First-principles data

## YCuAgIn (100) (F-43m, cubic), terminated by half a layer of CuAg, with YIn beneath
r2SCAN meta-GGA results
tensile surface stress averaged over directions: 0.8 N/m

## Y3Cu4Sn4 (Immm), (100) surface, ending in Y3Cu4Sn4 over Y3Cu4Sn4
r2SCAN meta-GGA results
outer atoms move out from slab middle (Cu): -0.25 Å
outer atoms move out from slab middle (Sn): 0.23 Å

## ceria (CeO2) (Fm-3m), Sc on Ce's site
HSE06 hybrid DFT results
remark: the host may rearrange around Sc_Ce(+1)
net spin moment (charge +1): 2 μB

## Cu1.5Ag1.5PSe4 (Pmn21, orthorhombic), random solid solution
r2SCAN meta-GGA results
formation energy: -0.17 eV/atom